DFT results

W₆TaN₇ (R3̄)
functional: MACE-MPA-0 (machine-learned potential)
elastic tensor component C11: 367.1 GPa
elastic tensor component C12: 417.0 GPa
elastic tensor component C13: 303.2 GPa
elastic tensor component C33: 337.2 GPa
elastic tensor component C44: -84.13 GPa